Simulation summary

With HSE06, we obtain for MnFe2Si3 (space group Cmmm) (remark: doubtful) a bulk modulus of 85 GPa.